| formula | space group | functional | remark | result |
|---|---|---|---|---|
| La3RhGa | C2/m | r2SCAN | - | C46 8.4 GPa |
| C8H24Ge4MnN2S10 | I-4 | r2SCAN+rVV10 | - | C16 0.3 GPa |
| WRhPt | Imm2 | r2SCAN | - | C11 579 GPa; C12 242 GPa; C13 125 GPa; C22 468 GPa; C23 262 GPa; C33 512 GPa |
| ZnMo2O4 | Fd-3m | r2SCAN+U | - | C11 234 GPa; C12 137 GPa; C44 38.2 GPa |
| NaLiB2N2H10 | P-1 | r2SCAN | - | C45 -2.5 GPa; C46 -2.5 GPa; C56 1.1 GPa |
| strontium hydrogen selenite (Sr(HSeO3)2) | P-1 | r2SCAN+rVV10 | - | C11 65.5 GPa; C12 26.3 GPa; C13 24.0 GPa; C22 90.8 GPa; C23 23.2 GPa; C33 36.3 GPa |
| C22H16N2O2 | P-1 | r2SCAN+rVV10 | - | C24 -1.5 GPa; C25 -0.8 GPa; C26 15.6 GPa; C34 -3.6 GPa; C35 14.9 GPa; C36 -1.0 GPa |
| ZnInAlTe2Se2 | P1 | r2SCAN+rVV10 | - | C24 -6.3 GPa; C25 0.6 GPa; C26 1.1 GPa; C34 -7.4 GPa; C35 -0.6 GPa; C36 -0.1 GPa |
| Pd2Au3Bi2 | P-1 | r2SCAN | - | C44 21.2 GPa; C55 37.4 GPa; C66 14.1 GPa; C14 13.5 GPa; C15 0.3 GPa; C16 -8.7 GPa |
| K2Li2CeSe4 | C2/m | r2SCAN+rVV10 | - | C46 1.6 GPa |
| Ca8AgAl2 | Immm | r2SCAN | - | C11 50.2 GPa; C12 18.4 GPa; C13 17.7 GPa; C22 36.5 GPa; C23 15.7 GPa; C33 45.2 GPa |
| Ca2MgIrO6 | P21/c | r2SCAN | - | C46 -1.5 GPa |
| BiRuO4 | Cmcm | r2SCAN | - | C44 17.0 GPa; C55 90.2 GPa; C66 65.2 GPa |
| C21H19P | P1 | r2SCAN+rVV10 | - | C11 17.0 GPa; C12 6.9 GPa; C13 7.1 GPa; C22 19.1 GPa; C23 5.4 GPa; C33 34.8 GPa |
| Au5In2Ga | P1 | r2SCAN | - | C44 5.4 GPa; C55 22.5 GPa; C66 14.5 GPa; C14 -1.7 GPa; C15 -10.1 GPa; C16 3.4 GPa |
| YZn2Al | Cmcm | r2SCAN | - | C44 52.5 GPa; C55 76.3 GPa; C66 49.1 GPa |
| La2Mg4IrAu | Amm2 | r2SCAN | - | C44 17.8 GPa; C55 32.6 GPa; C66 49.2 GPa |
| TiSn7O16 | Immm | r2SCAN | - | C44 99.1 GPa; C55 105 GPa; C66 40.4 GPa |
| Hf2FeCo | Fm-3m | r2SCAN | - | C11 289 GPa; C12 91.1 GPa; C44 73.0 GPa |
| OsSbSe | P21/c | r2SCAN | - | C11 273 GPa; C12 78.8 GPa; C13 75.8 GPa; C22 324 GPa; C23 65.0 GPa; C33 283 GPa |
| Mn2CrS6 | C2/m | r2SCAN+rVV10 | - | C44 29.4 GPa; C55 27.0 GPa; C66 21.9 GPa; C15 17.1 GPa; C25 2.5 GPa; C35 24.1 GPa |
| Y3Pd3Zn8 | Immm | r2SCAN | - | C11 137 GPa; C12 82.0 GPa; C13 86.5 GPa; C22 120 GPa; C23 64.5 GPa; C33 141 GPa |
| Ta3CoAl2C | Fd-3m | r2SCAN | - | C11 449 GPa; C12 119 GPa; C44 171 GPa |
| SrCoO3 | C2/c | r2SCAN+U | elastically unstable | C46 6.3 GPa |